Computed values

Formula, System, Theory, Remark, Result
the gas-phase dissociative ionization e⁻ + GaCl3(py) → GaCl2(py) + Cl⁺ + 2 e⁻, py: pyridine, ωB97M-V//ωB97X-D3(BJ), not checked against measurements, 0 K thermochemical limit for the reaction 17.49 eV
low-density amorphous InGaZnO4 (5.53 g/cm³), "O atom (bonded to 1 In and 2 Ga; 3.48 Å from the defect) at an O vacancy holding two H (charge +2; as one H on metal and a hydroxyl; the missing O was bonded to 2 In and 1 Zn; nearest metals In at 2.1 Å, In at 2.1 Å, Zn at 2.6 Å, Zn at 3.6 Å and Zn at 3.6 Å)", r²SCAN, "not checked against measurements; a learned potential made the glass; without the cell's charged background, about 0.2 eV higher per unit of positive charge; with the core hole its sign may differ", initial-state O 1s core-level binding energy shift relative to the O average in the defect-free film -0.04 eV; initial-state oxygen 1s core-electron binding energy minus that of the same atom without the defect 0.04 eV